Simulation summary

We ran harmonic transition-state theory on rev-vdW-DF2 on (CH₃)₃CNH* dissociation to (CH₃)₃CN* + H* over ε-TaN(10-11) with N termination (remark: this method missed its lab check on barriers) and found that its log10(k_f/s⁻¹) at 200 °C is 6.6, its log10(k_f/s⁻¹) at 300 °C is 7.7, its log10(k_f/s⁻¹) at 400 °C is 8.5 and its log10 of the reverse reaction rate per site in s⁻¹ at unit coverages and 300 °C is -1.3.
When a C atom (bonded to 3 F and C; one of 2 alike) of intact adsorbed hexafluoroacetylacetone (enol) on monoclinic HfO₂(-111) hydroxylated to 2.3 bridged and 2.3 terminal OH groups/nm² (adsorption density 0.76 nm⁻²) is calculated with r2SCAN on r2SCAN+rVV10 geometries (remark: at best metastable, as a reacted form is lower; a bond of the surface opens), the initial-state Bader charge of C (no core hole) is 1.82 e, the Bader charge of C with the core hole (hole charge included) is 0.91 e, the adsorbate Bader electron gain in the core-hole state (overstates charge transfer) is 0.19 and the range of initial-state C 1s core-level shifts among like atoms (max − min) is 0.14 eV.
When gaseous SiCl2(NCMe) (name: (acetonitrile)dichlorosilicon) is calculated with ωB97M-V//ωB97X-D3(BJ), the Si 3p character of the excess-electron orbital in the fragmented anion is 84 %, the Cl 3p character of the excess-electron orbital in the fragmented anion is 13 % and the RMS orbital radius r_rms of the additional electron in the fragmented negative ion is 2.0 Å.
When iridium (Ir) [#225] (under uniaxial compression along [100], all other stress components relaxed) is calculated with r²SCAN, the strain perpendicular to both the compression axis and [010] at 0.8% axial shortening is 0.2 %, the strain perpendicular to both the compression axis and [010] at 2% axial shortening is 0.6 %, the strain perpendicular to both the compression axis and [010] at 4% axial shortening is 1.3 %, the strain perpendicular to both the compression axis and [010] at 6% axial shortening is 2.0 % and the strain perpendicular to both the compression axis and [010] at 8% axial shortening is 2.9 %.
We ran r2SCAN+rVV10 on hydroxylated rutile SnO2(110), with 4.7 terminal OH and 4.7 bridging OH per nm², after adsorbing 6.2 HCl per nm² (A = 1.29 nm² per surface cell) (remark: sensitive to the slab's thickness) and found that its back bonds broken per computational cell is 0.0.
We ran r2SCAN+rVV10 on CoCp(CO)2 adsorbed on hydroxylated monoclinic ZrO2(-111), with 4.5 bridging OH per nm² (not dissociated, surface concentration 0.75E14 cm-2) (remark: not checked against measurements) and found that its electronic adsorption energy ΔE_ads, exothermic negative is -0.95 eV.
We ran r²SCAN on F on O's site in a stack of orthorhombic Hf0.5Zr0.5O2 between W(001) electrodes with 6.0 more O per nm² (mixed W/Zr site (1 W, 2 Zr), 2.4 Å from the electrode's outermost plane at interface 1, 7.5×10¹³ cm⁻²) (remark: one site in one model; only its sign was checked against measurements) and found that its change in electron barrier height, ΔΦ_B,n (positive = higher EWF) is -0.08 eV.
We ran r2SCAN+rVV10 on restructured a-SiO₂ terminated by free OH after adsorption of 4.1 HF molecules per nm² (A = 1.45 nm² per surface cell) (remark: a rebuilt layer, which a real surface needn't reach; from a provisional projection; one patch of a glass that a learned potential made) and found that its H-O ICOHP (avg.), added H attached to 1 O is -9.30 eV and its mean ICOBI per H–O bond, added H with 1 O neighbors is 0.76.
When the aqueous reaction in which HF breaks the Ge-Ge bond of the Ge model cluster GeH₂(GeH₃)-GeH₃ (3 extra explicit H2O, [etchant] = 1 M, direct route, no adduct) is calculated with ωB97M-V/SMD//B3LYP-D4 (remark: this method missed its lab check; ωB97M-V's barriers for Ge and SiGe are far above those from measured etch rates), the activation free energy at 25 °C (largest rise from the reactants or any earlier minimum) is 159.7 kJ/mol, the lg(k/s⁻¹) per bond from Eyring theory at 25 °C and c(etchant) = 1 mol/L is -15.2 and the Eyring log(k_2/M⁻¹ s⁻¹) per bond at 25 °C and infinite dilution is -15.2.
We ran ωB97M-V//ωB97X-D3(BJ) on the gas-phase dissociation SnH(OMe)3 → Sn(OMe)3 + H (remark: not checked against measurements) and found that its bond dissociation energy D_0 is 2.99 eV.
We ran transition-state theory with Eckart tunneling on PBE0-D3(BJ)//ωB97X-D3(BJ) on the gas-phase silylation reaction TiI₄ + SiHCl₃ → Ti(SiCl₃)I₃ + HI (remark: not checked against measurements) and found that its log₁₀ of the second-order rate constant (cm³ molecule⁻¹ s⁻¹) in the infinite-pressure limit at 100 °C is -38.2, its log₁₀ of the second-order rate constant (cm³ molecule⁻¹ s⁻¹) in the infinite-pressure limit at 200 °C is -33.2, its log₁₀ of the second-order rate constant (cm³ molecule⁻¹ s⁻¹) in the infinite-pressure limit at 300 °C is -29.8 and its log₁₀ of the second-order rate constant (cm³ molecule⁻¹ s⁻¹) in the infinite-pressure limit at 400 °C is -27.5.
When the band of the O-H stretch of OH bonded to two Al (the higher in wavenumber of 2 such; 3 modes per cell) at the reacting site before the step O-H* + HfI4 → O-HfI3* + HI on hydroxylated α-Al₂O₃(0001) with a bridging OH density of 15.3 nm⁻² (A_cell = 1.4 nm²) is calculated with rev-vdW-DF2 (remark: not checked against measurements), the IR intensity per cell with the field normal to the surface is 30 km/mol.